DFT results

Q: What does rev-vdW-DF2 give for Cl6MnNb (P-31m) (remark: doubtful)?
A: The electronic density of states near the Fermi level (within about 0.2 eV) is 0.255 states/eV per atom and the spin polarisation near the Fermi level is -91.48 %.

Q: What does PBEsol give for GeNi2Si (Pmc21) (+2% biaxial strain in the (010) plane)?
A: The electronic density of states near the Fermi level (within about 0.2 eV) is 0.260 states/eV per atom, the E(ε) − E(0) is 7.732 meV per atom and the average in-plane stress (σ_xx + σ_yy)/2 (tensile > 0) is 4.809 GPa.

Q: What does PBE give for cubic lanthanum aluminum oxide (-3% uniaxial strain along [110]) (remark: doubtful)?
A: The directional harmonic mean hole mass ⟨1/m_h*⟩⁻¹ is 0.924 mₑ.

Task: estimate the PET-OMat-S (machine-learned potential) result for CoNiRu (I4mm).
Answer: minimum optical phonon frequency ω_min at the Γ point (imaginary modes negative) 165.9 cm^-1

Q: What does PBE give for GeRu2Si (Fm-3m)?
A: The bulk modulus is 232 GPa.

Task: estimate the GW (G0W0 from PBE) result for GeHfIn2O7 (Cm).
Answer: theoretical direct band gap 3.868 eV

In experiments on SnO2 (P42/mnm) at ambient pressure, the electron mass is 0.3 m_e (density-of-states).
Task: estimate the PBE+D3(BJ) result for rutile SnO2 (P42/mnm) (at 8 GPa).
Answer: m_e* 0.20 mₑ

Task: estimate the PBEsol result for GeSi (P63/mmc).
Answer: crystallographic density D_x 4.727 g cm⁻³, average distance from each atom to its closest neighbor 2.606 Å, a-axis length 3.731 Å, length of lattice vector c 5.869 Å and d_min(Si–any atom) 2.606 Å

Experimentally, unstrained TiO2 (anatase, I41/amd) has a refractive index of 2.55 (powder). Experimentally, unstrained TiO2 (rutile, P42/mnm) has an electronic permittivity of 7.33 (low temperature).
Task: estimate the PBEsol result for titania (Pnma) (+0.75% shear strain between [100] and [010]).
Answer: minimum optical phonon frequency ω_min at the Γ point (imaginary modes negative) 31.07 cm^-1, mean electronic dielectric constant ε_∞ 4.350 and long-wavelength index of refraction (isotropic average) 2.086

Task: estimate the PBE result for CdMgO6Sn2 (R3).
Answer: shear modulus (VRH average) 55.75 GPa, VRH Young's modulus 146.5 GPa, elastic stiffness c11 255.9 GPa, elastic stiffness c12 119.4 GPa and elastic stiffness c13 72.70 GPa

Task: estimate the LDA result for B8 ferrous oxide (P63/mmc) (+4.5% uniaxial strain along [11-20]).
Answer: net spin moment 0.00 Bohr magnetons per atom

Task: estimate the mBJ result for Ge5Si (Imm2) (+0.75% biaxial strain in the (001) plane) (remark: doubtful).
Answer: m_e* 0.15 mₑ

Experiment gives Si (diamond structure, Fd-3m) a smallest direct gap of 3.35 eV (at Gamma point).
Task: estimate the PBE0 result for 4H-Si (P63/mmc).
Answer: theoretical direct band gap 2.728 eV

Task: estimate the r2SCAN result for In3PAs2 (Pmm2) (-1% biaxial strain in the (001) plane) (remark: without LO-TO splitting).
Answer: highest-frequency Γ mode without LO–TO splitting 325 cm^-1

Q: What does PBE give for HfO8TiV2 (Cmm2) (-1.2% uniaxial strain along [100])?
A: The cell volume per atom is 10.9 A^3/atom.

Task: estimate the LDA result for hexagonal Ge2Sb2Te5 (P-3m1) (at 1.5 GPa).
Answer: cell volume per atom 27.3 A^3/atom